Relaxed structures from a DFT study of an adlayer of OH on Rh(100)

They can include metastable forms and reference structures, such as a clean host or a free molecule. Learned potentials proposed many of the starting structures, and made any amorphous part.

A slab (H14O14Rh80), relaxed in rev-vdW-DF2 with the first 48 atoms held:
108
Lattice="10.7803 0 0 0 10.7803 0 0 0 22.5" pbc="T T F"
Rh 0 0 6
Rh 2.695 0 6
Rh 5.39 0 6
Rh 8.085 0 6
Rh 0 2.695 6
Rh 2.695 2.695 6
Rh 5.39 2.695 6
Rh 8.085 2.695 6
Rh 0 5.39 6
Rh 2.695 5.39 6
Rh 5.39 5.39 6
Rh 8.085 5.39 6
Rh 0 8.085 6
Rh 2.695 8.085 6
Rh 5.39 8.085 6
Rh 8.085 8.085 6
Rh 1.347 1.347 7.906
Rh 4.043 1.347 7.906
Rh 6.738 1.347 7.906
Rh 9.433 1.347 7.906
Rh 1.347 4.043 7.906
Rh 4.043 4.043 7.906
Rh 6.738 4.043 7.906
Rh 9.433 4.043 7.906
Rh 1.347 6.738 7.906
Rh 4.043 6.738 7.906
Rh 6.738 6.738 7.906
Rh 9.433 6.738 7.906
Rh 1.347 9.433 7.906
Rh 4.043 9.433 7.906
Rh 6.738 9.433 7.906
Rh 9.433 9.433 7.906
Rh 0 0 9.811
Rh 2.695 0 9.811
Rh 5.39 0 9.811
Rh 8.085 0 9.811
Rh 0 2.695 9.811
Rh 2.695 2.695 9.811
Rh 5.39 2.695 9.811
Rh 8.085 2.695 9.811
Rh 0 5.39 9.811
Rh 2.695 5.39 9.811
Rh 5.39 5.39 9.811
Rh 8.085 5.39 9.811
Rh 0 8.085 9.811
Rh 2.695 8.085 9.811
Rh 5.39 8.085 9.811
Rh 8.085 8.085 9.811
Rh 1.338 1.347 11.744
Rh 4.042 1.347 11.739
Rh 6.743 1.347 11.748
Rh 1.365 4.033 11.73
Rh 4.053 4.044 11.732
Rh 6.737 4.027 11.716
Rh 9.437 4.01 11.707
Rh 1.344 6.738 11.712
Rh 4.036 6.738 11.72
Rh 6.738 6.738 11.715
Rh 9.436 6.738 11.699
Rh 1.365 9.442 11.73
Rh 4.053 9.432 11.732
Rh 6.737 9.448 11.716
Rh 9.437 9.465 11.707
Rh 9.431 1.347 11.755
Rh 2.691 2.698 13.641
Rh 5.402 2.708 13.643
Rh 2.67 5.405 13.631
Rh 5.419 5.403 13.638
Rh 8.107 5.473 13.553
Rh 10.765 5.475 13.564
Rh 8.107 8.002 13.553
Rh 10.765 8 13.564
Rh 2.67 8.07 13.631
Rh 5.419 8.072 13.638
Rh 2.691 10.777 13.641
Rh 5.402 10.768 13.643
Rh 8.092 2.748 13.662
Rh 10.772 2.744 13.661
Rh 8.092 10.728 13.662
Rh 10.772 10.731 13.661
O 0.001 1.347 15.209
O 2.722 1.347 15.211
O 5.411 1.347 15.202
O 8.084 1.347 15.206
O 2.623 4.059 15.206
O 5.338 4.064 15.206
O 8.055 4.224 15.178
O 10.738 4.216 15.188
O 2.882 6.738 15.242
O 5.52 6.738 15.171
O 8.055 9.251 15.178
O 10.738 9.26 15.188
O 2.623 9.416 15.206
O 5.338 9.412 15.206
H 0.911 1.347 15.6
H 3.644 1.347 15.578
H 6.331 1.347 15.577
H 8.993 1.347 15.601
H 3.531 4.077 15.603
H 6.245 4.115 15.605
H 0.868 4.166 15.578
H 8.964 4.22 15.575
H 4.602 6.738 15.557
H 0.868 9.309 15.578
H 8.964 9.255 15.575
H 3.531 9.398 15.603
H 6.245 9.361 15.605
H 2.056 6.738 15.764

A slab (H14O14Rh80), relaxed in rev-vdW-DF2 with the first 48 atoms held:
108
Lattice="10.7803 0 0 0 10.7803 0 0 0 22.5" pbc="T T F"
Rh 0 0 6
Rh 2.695 0 6
Rh 5.39 0 6
Rh 8.085 0 6
Rh 0 2.695 6
Rh 2.695 2.695 6
Rh 5.39 2.695 6
Rh 8.085 2.695 6
Rh 0 5.39 6
Rh 2.695 5.39 6
Rh 5.39 5.39 6
Rh 8.085 5.39 6
Rh 0 8.085 6
Rh 2.695 8.085 6
Rh 5.39 8.085 6
Rh 8.085 8.085 6
Rh 1.347 1.347 7.906
Rh 4.043 1.347 7.906
Rh 6.738 1.347 7.906
Rh 9.433 1.347 7.906
Rh 1.347 4.043 7.906
Rh 4.043 4.043 7.906
Rh 6.738 4.043 7.906
Rh 9.433 4.043 7.906
Rh 1.347 6.738 7.906
Rh 4.043 6.738 7.906
Rh 6.738 6.738 7.906
Rh 9.433 6.738 7.906
Rh 1.347 9.433 7.906
Rh 4.043 9.433 7.906
Rh 6.738 9.433 7.906
Rh 9.433 9.433 7.906
Rh 0 0 9.811
Rh 2.695 0 9.811
Rh 5.39 0 9.811
Rh 8.085 0 9.811
Rh 0 2.695 9.811
Rh 2.695 2.695 9.811
Rh 5.39 2.695 9.811
Rh 8.085 2.695 9.811
Rh 0 5.39 9.811
Rh 2.695 5.39 9.811
Rh 5.39 5.39 9.811
Rh 8.085 5.39 9.811
Rh 0 8.085 9.811
Rh 2.695 8.085 9.811
Rh 5.39 8.085 9.811
Rh 8.085 8.085 9.811
Rh 9.432 1.346 11.732
Rh 1.337 1.359 11.723
Rh 4.04 1.379 11.707
Rh 6.745 1.36 11.721
Rh 1.358 4.042 11.746
Rh 6.732 4.044 11.745
Rh 9.437 4.044 11.736
Rh 1.337 6.725 11.723
Rh 4.039 6.705 11.707
Rh 6.745 6.726 11.723
Rh 9.432 6.741 11.733
Rh 1.352 9.432 11.714
Rh 4.047 9.432 11.7
Rh 6.739 9.434 11.715
Rh 9.433 9.434 11.722
Rh 4.044 4.042 11.756
Rh 0.006 2.689 13.637
Rh 8.078 2.694 13.635
Rh 0.008 5.401 13.644
Rh 8.078 5.394 13.64
Rh 0.026 8.104 13.646
Rh 8.058 8.095 13.629
Rh 2.716 8.168 13.556
Rh 5.375 8.167 13.562
Rh 2.716 10.696 13.556
Rh 5.375 10.696 13.559
Rh 8.06 10.772 13.631
Rh 2.701 2.642 13.661
Rh 5.383 2.64 13.661
Rh 2.699 5.439 13.663
Rh 5.378 5.438 13.66
Rh 0.029 10.768 13.652
O 2.752 1.167 15.185
O 5.428 1.164 15.191
O 0.051 1.347 15.204
O 8.117 1.343 15.2
O 2.646 4.038 15.205
O 5.343 4.038 15.205
O 8.042 4.04 15.208
O 10.732 4.041 15.204
O 8.053 6.75 15.206
O 10.77 6.754 15.203
O 2.682 6.916 15.18
O 5.366 6.91 15.191
O 0.013 9.434 15.188
O 8.152 9.432 15.239
H 9.861 9.427 15.538
H 1.852 1.183 15.596
H 4.513 1.174 15.578
H 7.202 1.339 15.584
H 9.921 1.344 15.596
H 0.863 4.029 15.598
H 3.552 4.033 15.608
H 6.25 4.038 15.605
H 8.956 4.033 15.595
H 0.903 6.804 15.589
H 8.966 6.767 15.592
H 3.591 6.912 15.575
H 6.277 6.859 15.577
H 7.295 9.426 15.711

A slab (H14O14Rh80), relaxed in rev-vdW-DF2 with the first 48 atoms held:
108
Lattice="10.7803 0 0 0 10.7803 0 0 0 22.5" pbc="T T F"
Rh 0 0 6
Rh 2.695 0 6
Rh 5.39 0 6
Rh 8.085 0 6
Rh 0 2.695 6
Rh 2.695 2.695 6
Rh 5.39 2.695 6
Rh 8.085 2.695 6
Rh 0 5.39 6
Rh 2.695 5.39 6
Rh 5.39 5.39 6
Rh 8.085 5.39 6
Rh 0 8.085 6
Rh 2.695 8.085 6
Rh 5.39 8.085 6
Rh 8.085 8.085 6
Rh 1.347 1.347 7.906
Rh 4.043 1.347 7.906
Rh 6.738 1.347 7.906
Rh 9.433 1.347 7.906
Rh 1.347 4.043 7.906
Rh 4.043 4.043 7.906
Rh 6.738 4.043 7.906
Rh 9.433 4.043 7.906
Rh 1.347 6.738 7.906
Rh 4.043 6.738 7.906
Rh 6.738 6.738 7.906
Rh 9.433 6.738 7.906
Rh 1.347 9.433 7.906
Rh 4.043 9.433 7.906
Rh 6.738 9.433 7.906
Rh 9.433 9.433 7.906
Rh 0 0 9.811
Rh 2.695 0 9.811
Rh 5.39 0 9.811
Rh 8.085 0 9.811
Rh 0 2.695 9.811
Rh 2.695 2.695 9.811
Rh 5.39 2.695 9.811
Rh 8.085 2.695 9.811
Rh 0 5.39 9.811
Rh 2.695 5.39 9.811
Rh 5.39 5.39 9.811
Rh 8.085 5.39 9.811
Rh 0 8.085 9.811
Rh 2.695 8.085 9.811
Rh 5.39 8.085 9.811
Rh 8.085 8.085 9.811
Rh 9.426 1.337 11.744
Rh 1.337 1.36 11.72
Rh 4.04 1.382 11.7
Rh 6.741 1.367 11.713
Rh 1.36 4.041 11.744
Rh 9.44 4.043 11.734
Rh 1.336 6.722 11.72
Rh 4.039 6.703 11.701
Rh 6.74 6.721 11.716
Rh 9.427 6.747 11.746
Rh 1.355 9.431 11.713
Rh 4.047 9.433 11.698
Rh 6.742 9.435 11.718
Rh 9.44 9.432 11.719
Rh 4.049 4.043 11.757
Rh 6.74 4.045 11.75
Rh 5.367 10.703 13.55
Rh 0.007 2.685 13.637
Rh 8.079 2.689 13.637
Rh 0.009 5.391 13.639
Rh 8.082 5.403 13.646
Rh 0.02 8.102 13.648
Rh 2.72 8.167 13.554
Rh 5.367 8.163 13.553
Rh 2.72 10.7 13.558
Rh 0.024 10.759 13.646
Rh 8.076 10.76 13.649
Rh 2.705 2.643 13.655
Rh 5.39 2.639 13.66
Rh 2.701 5.444 13.66
Rh 5.384 5.442 13.66
Rh 8.072 8.113 13.652
O 2.757 1.177 15.188
O 5.449 1.164 15.19
O 0.079 1.335 15.199
O 8.181 1.342 15.197
O 2.645 4.04 15.2
O 5.332 4.039 15.201
O 8.02 4.04 15.207
O 10.725 4.034 15.205
O 0.01 6.74 15.197
O 8.101 6.757 15.2
O 2.691 6.922 15.191
O 5.383 6.913 15.193
O 0.062 9.431 15.213
O 7.86 9.442 15.208
H 6.901 9.442 15.432
H 1.848 1.23 15.582
H 4.539 1.18 15.584
H 7.284 1.319 15.616
H 9.953 1.308 15.603
H 0.855 4.023 15.6
H 3.551 4.034 15.602
H 6.236 4.037 15.607
H 8.928 4.031 15.604
H 0.928 6.763 15.576
H 9.016 6.789 15.584
H 3.604 6.911 15.579
H 6.293 6.871 15.581
H 0.984 9.435 15.551

A slab (H16O16Rh80), relaxed in rev-vdW-DF2 with the first 48 atoms held:
112
Lattice="10.7803 0 0 0 10.7803 0 0 0 22.5" pbc="T T F"
Rh 0 0 6
Rh 2.695 0 6
Rh 5.39 0 6
Rh 8.085 0 6
Rh 0 2.695 6
Rh 2.695 2.695 6
Rh 5.39 2.695 6
Rh 8.085 2.695 6
Rh 0 5.39 6
Rh 2.695 5.39 6
Rh 5.39 5.39 6
Rh 8.085 5.39 6
Rh 0 8.085 6
Rh 2.695 8.085 6
Rh 5.39 8.085 6
Rh 8.085 8.085 6
Rh 1.347 1.347 7.906
Rh 4.043 1.347 7.906
Rh 6.738 1.347 7.906
Rh 9.433 1.347 7.906
Rh 1.347 4.043 7.906
Rh 4.043 4.043 7.906
Rh 6.738 4.043 7.906
Rh 9.433 4.043 7.906
Rh 1.347 6.738 7.906
Rh 4.043 6.738 7.906
Rh 6.738 6.738 7.906
Rh 9.433 6.738 7.906
Rh 1.347 9.433 7.906
Rh 4.043 9.433 7.906
Rh 6.738 9.433 7.906
Rh 9.433 9.433 7.906
Rh 0 0 9.811
Rh 2.695 0 9.811
Rh 5.39 0 9.811
Rh 8.085 0 9.811
Rh 0 2.695 9.811
Rh 2.695 2.695 9.811
Rh 5.39 2.695 9.811
Rh 8.085 2.695 9.811
Rh 0 5.39 9.811
Rh 2.695 5.39 9.811
Rh 5.39 5.39 9.811
Rh 8.085 5.39 9.811
Rh 0 8.085 9.811
Rh 2.695 8.085 9.811
Rh 5.39 8.085 9.811
Rh 8.085 8.085 9.811
Rh 1.332 1.347 11.727
Rh 4.027 1.348 11.726
Rh 6.722 1.348 11.726
Rh 9.417 1.347 11.726
Rh 1.367 4.042 11.724
Rh 4.062 4.042 11.724
Rh 6.757 4.042 11.725
Rh 9.452 4.042 11.724
Rh 1.331 6.738 11.722
Rh 4.026 6.738 11.722
Rh 6.721 6.737 11.721
Rh 9.416 6.738 11.722
Rh 1.367 9.434 11.724
Rh 4.062 9.434 11.724
Rh 6.757 9.434 11.725
Rh 9.452 9.434 11.724
Rh 0 -0.001 13.635
Rh 8.085 -0.001 13.634
Rh 0 2.697 13.635
Rh 2.696 2.697 13.634
Rh 5.391 2.696 13.634
Rh 8.085 2.696 13.634
Rh 0.003 5.392 13.627
Rh 2.698 5.392 13.627
Rh 5.393 5.392 13.627
Rh 8.088 5.393 13.627
Rh 0.003 8.083 13.627
Rh 2.699 8.083 13.627
Rh 5.393 8.083 13.627
Rh 8.088 8.083 13.627
Rh 2.696 10.778 13.634
Rh 5.391 10.779 13.634
O 0.072 1.348 15.207
O 2.767 1.347 15.206
O 5.462 1.347 15.207
O 8.158 1.348 15.207
O 2.558 4.052 15.201
O 5.254 4.053 15.2
O 7.949 4.052 15.2
O 10.643 4.052 15.201
O 0.166 6.738 15.2
O 2.861 6.737 15.2
O 5.556 6.737 15.2
O 8.252 6.738 15.2
O 2.559 9.423 15.201
O 5.255 9.423 15.2
O 7.949 9.423 15.2
O 10.643 9.422 15.2
H 0.997 1.348 15.567
H 3.691 1.348 15.567
H 6.386 1.348 15.568
H 9.082 1.347 15.567
H 0.763 4.062 15.616
H 3.459 4.062 15.615
H 6.155 4.062 15.614
H 8.849 4.062 15.614
H 1.962 6.738 15.617
H 4.657 6.738 15.618
H 7.353 6.738 15.619
H 10.048 6.737 15.618
H 0.763 9.414 15.615
H 3.459 9.414 15.615
H 6.156 9.414 15.614
H 8.85 9.413 15.614

A slab (H16O16Rh80), relaxed in rev-vdW-DF2 with the first 48 atoms held:
112
Lattice="10.7803 0 0 0 10.7803 0 0 0 22.5" pbc="T T F"
Rh 0 0 6
Rh 2.695 0 6
Rh 5.39 0 6
Rh 8.085 0 6
Rh 0 2.695 6
Rh 2.695 2.695 6
Rh 5.39 2.695 6
Rh 8.085 2.695 6
Rh 0 5.39 6
Rh 2.695 5.39 6
Rh 5.39 5.39 6
Rh 8.085 5.39 6
Rh 0 8.085 6
Rh 2.695 8.085 6
Rh 5.39 8.085 6
Rh 8.085 8.085 6
Rh 1.347 1.347 7.906
Rh 4.043 1.347 7.906
Rh 6.738 1.347 7.906
Rh 9.433 1.347 7.906
Rh 1.347 4.043 7.906
Rh 4.043 4.043 7.906
Rh 6.738 4.043 7.906
Rh 9.433 4.043 7.906
Rh 1.347 6.738 7.906
Rh 4.043 6.738 7.906
Rh 6.738 6.738 7.906
Rh 9.433 6.738 7.906
Rh 1.347 9.433 7.906
Rh 4.043 9.433 7.906
Rh 6.738 9.433 7.906
Rh 9.433 9.433 7.906
Rh 0 0 9.811
Rh 2.695 0 9.811
Rh 5.39 0 9.811
Rh 8.085 0 9.811
Rh 0 2.695 9.811
Rh 2.695 2.695 9.811
Rh 5.39 2.695 9.811
Rh 8.085 2.695 9.811
Rh 0 5.39 9.811
Rh 2.695 5.39 9.811
Rh 5.39 5.39 9.811
Rh 8.085 5.39 9.811
Rh 0 8.085 9.811
Rh 2.695 8.085 9.811
Rh 5.39 8.085 9.811
Rh 8.085 8.085 9.811
Rh 1.346 1.347 11.724
Rh 4.041 1.347 11.724
Rh 6.736 1.347 11.724
Rh 9.431 1.347 11.724
Rh 1.349 4.043 11.724
Rh 4.044 4.043 11.724
Rh 6.739 4.043 11.724
Rh 9.434 4.043 11.724
Rh 1.346 6.737 11.724
Rh 4.041 6.737 11.724
Rh 6.736 6.737 11.724
Rh 9.431 6.737 11.724
Rh 1.348 9.433 11.724
Rh 4.043 9.433 11.724
Rh 6.739 9.433 11.725
Rh 9.434 9.433 11.724
Rh 0.004 0 13.633
Rh 2.699 0 13.633
Rh 5.394 0 13.633
Rh 8.089 0 13.633
Rh 2.694 2.695 13.628
Rh 5.389 2.695 13.628
Rh 8.084 2.695 13.628
Rh 10.779 2.695 13.628
Rh 2.689 5.39 13.633
Rh 5.384 5.39 13.633
Rh 8.079 5.39 13.633
Rh 10.774 5.39 13.633
Rh 2.694 8.085 13.628
Rh 5.389 8.085 13.628
Rh 8.084 8.085 13.628
Rh 10.779 8.085 13.629
O 0.057 1.351 15.203
O 2.751 1.351 15.203
O 5.447 1.351 15.203
O 8.141 1.351 15.203
O 2.636 4.039 15.203
O 5.332 4.039 15.203
O 8.026 4.039 15.203
O 10.721 4.039 15.203
O 2.651 6.74 15.204
O 5.346 6.741 15.204
O 8.041 6.741 15.204
O 10.736 6.74 15.204
O 0.042 9.43 15.204
O 2.736 9.43 15.204
O 5.432 9.43 15.204
O 8.127 9.43 15.204
H 1.841 1.359 15.596
H 4.536 1.359 15.596
H 7.231 1.359 15.596
H 9.927 1.359 15.596
H 0.851 4.031 15.596
H 3.546 4.031 15.596
H 6.242 4.031 15.595
H 8.936 4.031 15.596
H 0.869 6.748 15.592
H 3.563 6.748 15.593
H 6.258 6.749 15.593
H 8.953 6.748 15.593
H 1.824 9.422 15.592
H 4.52 9.422 15.593
H 7.215 9.422 15.592
H 9.91 9.422 15.593

A slab (H16O16Rh80), relaxed in rev-vdW-DF2 with the first 48 atoms held:
112
Lattice="10.7803 0 0 0 10.7803 0 0 0 22.5" pbc="T T F"
Rh 0 0 6
Rh 2.695 0 6
Rh 5.39 0 6
Rh 8.085 0 6
Rh 0 2.695 6
Rh 2.695 2.695 6
Rh 5.39 2.695 6
Rh 8.085 2.695 6
Rh 0 5.39 6
Rh 2.695 5.39 6
Rh 5.39 5.39 6
Rh 8.085 5.39 6
Rh 0 8.085 6
Rh 2.695 8.085 6
Rh 5.39 8.085 6
Rh 8.085 8.085 6
Rh 1.347 1.347 7.906
Rh 4.043 1.347 7.906
Rh 6.738 1.347 7.906
Rh 9.433 1.347 7.906
Rh 1.347 4.043 7.906
Rh 4.043 4.043 7.906
Rh 6.738 4.043 7.906
Rh 9.433 4.043 7.906
Rh 1.347 6.738 7.906
Rh 4.043 6.738 7.906
Rh 6.738 6.738 7.906
Rh 9.433 6.738 7.906
Rh 1.347 9.433 7.906
Rh 4.043 9.433 7.906
Rh 6.738 9.433 7.906
Rh 9.433 9.433 7.906
Rh 0 0 9.811
Rh 2.695 0 9.811
Rh 5.39 0 9.811
Rh 8.085 0 9.811
Rh 0 2.695 9.811
Rh 2.695 2.695 9.811
Rh 5.39 2.695 9.811
Rh 8.085 2.695 9.811
Rh 0 5.39 9.811
Rh 2.695 5.39 9.811
Rh 5.39 5.39 9.811
Rh 8.085 5.39 9.811
Rh 0 8.085 9.811
Rh 2.695 8.085 9.811
Rh 5.39 8.085 9.811
Rh 8.085 8.085 9.811
Rh 1.351 1.347 11.724
Rh 4.046 1.348 11.724
Rh 6.742 1.348 11.724
Rh 9.436 1.347 11.724
Rh 1.348 4.043 11.724
Rh 4.043 4.042 11.724
Rh 6.738 4.043 11.724
Rh 9.433 4.043 11.724
Rh 1.351 6.738 11.724
Rh 4.046 6.737 11.724
Rh 6.74 6.737 11.724
Rh 9.436 6.738 11.724
Rh 1.348 9.433 11.724
Rh 4.043 9.433 11.724
Rh 6.738 9.433 11.724
Rh 9.433 9.433 11.724
Rh 0.001 0 13.633
Rh 2.696 0 13.633
Rh 5.391 0 13.633
Rh 8.086 0 13.633
Rh 0.001 2.695 13.633
Rh 2.696 2.695 13.633
Rh 5.391 2.695 13.633
Rh 8.086 2.695 13.633
Rh 0.001 5.39 13.632
Rh 2.696 5.39 13.633
Rh 5.392 5.39 13.632
Rh 8.086 5.39 13.633
Rh 0.001 8.086 13.633
Rh 2.696 8.085 13.633
Rh 5.391 8.086 13.632
Rh 8.086 8.085 13.633
O 2.666 1.348 15.205
O 5.362 1.348 15.205
O 8.056 1.348 15.205
O 10.752 1.348 15.205
O 2.681 4.043 15.205
O 5.377 4.043 15.205
O 8.072 4.043 15.205
O 10.766 4.043 15.205
O 2.667 6.737 15.204
O 5.361 6.738 15.204
O 8.057 6.738 15.205
O 10.752 6.738 15.204
O 2.681 9.433 15.205
O 5.376 9.433 15.205
O 8.071 9.433 15.205
O 10.766 9.433 15.205
H 0.885 1.348 15.593
H 3.579 1.347 15.594
H 6.275 1.348 15.593
H 8.969 1.347 15.594
H 0.9 4.043 15.59
H 3.596 4.043 15.59
H 6.292 4.043 15.589
H 8.986 4.042 15.589
H 0.885 6.738 15.593
H 3.58 6.737 15.592
H 6.273 6.738 15.594
H 8.97 6.737 15.593
H 0.901 9.433 15.59
H 3.596 9.432 15.59
H 6.291 9.433 15.59
H 8.985 9.432 15.59

A slab (H16O16Rh80), relaxed in rev-vdW-DF2 with the first 48 atoms held:
112
Lattice="10.7803 0 0 0 10.7803 0 0 0 22.5" pbc="T T F"
Rh 0 0 6
Rh 2.695 0 6
Rh 5.39 0 6
Rh 8.085 0 6
Rh 0 2.695 6
Rh 2.695 2.695 6
Rh 5.39 2.695 6
Rh 8.085 2.695 6
Rh 0 5.39 6
Rh 2.695 5.39 6
Rh 5.39 5.39 6
Rh 8.085 5.39 6
Rh 0 8.085 6
Rh 2.695 8.085 6
Rh 5.39 8.085 6
Rh 8.085 8.085 6
Rh 1.347 1.347 7.906
Rh 4.043 1.347 7.906
Rh 6.738 1.347 7.906
Rh 9.433 1.347 7.906
Rh 1.347 4.043 7.906
Rh 4.043 4.043 7.906
Rh 6.738 4.043 7.906
Rh 9.433 4.043 7.906
Rh 1.347 6.738 7.906
Rh 4.043 6.738 7.906
Rh 6.738 6.738 7.906
Rh 9.433 6.738 7.906
Rh 1.347 9.433 7.906
Rh 4.043 9.433 7.906
Rh 6.738 9.433 7.906
Rh 9.433 9.433 7.906
Rh 0 0 9.811
Rh 2.695 0 9.811
Rh 5.39 0 9.811
Rh 8.085 0 9.811
Rh 0 2.695 9.811
Rh 2.695 2.695 9.811
Rh 5.39 2.695 9.811
Rh 8.085 2.695 9.811
Rh 0 5.39 9.811
Rh 2.695 5.39 9.811
Rh 5.39 5.39 9.811
Rh 8.085 5.39 9.811
Rh 0 8.085 9.811
Rh 2.695 8.085 9.811
Rh 5.39 8.085 9.811
Rh 8.085 8.085 9.811
Rh 1.333 1.35 11.725
Rh 9.418 1.35 11.721
Rh 4.03 1.35 11.718
Rh 6.724 1.351 11.718
Rh 4.047 4.041 11.744
Rh 6.751 4.045 11.727
Rh 9.457 4.037 11.74
Rh 1.328 6.731 11.723
Rh 4.031 6.738 11.72
Rh 6.727 6.739 11.725
Rh 9.418 6.736 11.726
Rh 1.343 9.413 11.693
Rh 4.068 9.42 11.697
Rh 6.758 9.432 11.721
Rh 9.442 9.436 11.731
Rh 1.379 4.035 11.752
Rh 2.694 -0.001 13.493
Rh 0.001 0.012 13.646
Rh 5.363 0 13.625
Rh 8.081 0.006 13.642
Rh 5.391 2.699 13.635
Rh 8.088 2.689 13.644
Rh 0.007 5.386 13.633
Rh 2.692 5.446 13.614
Rh 5.394 5.402 13.626
Rh 8.091 5.388 13.635
Rh 0.002 8.091 13.631
Rh 2.694 8.135 13.645
Rh 5.393 8.094 13.628
Rh 8.089 8.089 13.633
Rh 2.719 2.609 13.708
Rh 0.012 2.672 13.674
O 0.235 1.322 15.172
O 5.432 1.342 15.173
O 8.099 1.346 15.17
O 7.958 4.043 15.203
O 2.622 4.092 15.176
O 5.271 4.057 15.204
O 10.643 4.05 15.209
O 0.146 6.74 15.201
O 5.534 6.749 15.2
O 8.23 6.739 15.202
O 2.839 6.784 15.208
O 5.255 9.437 15.195
O 7.953 9.435 15.2
O 10.643 9.429 15.191
O 2.554 9.549 15.163
H 1.21 1.301 15.437
H 7.168 1.346 15.523
H 4.481 1.367 15.54
H 3.551 4.154 15.53
O 2.864 1.566 15.593
H 8.856 4.024 15.624
H 0.749 4.079 15.642
H 6.172 4.06 15.62
H 7.33 6.743 15.618
H 10.025 6.741 15.614
H 1.939 6.771 15.623
H 4.633 6.761 15.614
H 6.157 9.446 15.607
H 0.763 9.454 15.609
H 8.851 9.46 15.62
H 3.442 9.551 15.599
H 2.755 2.336 16.189
